Computed values

| compound | symmetry | method | calculated direct gap E_g^dir [eV] | experimental value |
|---|---|---|---|---|
| Li2SnGeF6 | R3m | r²SCAN | 4.61 | - |
| A-type yttrium(III) oxide | P-3m1 | HSE06 | 6.03 | Y2O3 (Ia-3): band gap = 5.6 eV (approximate) |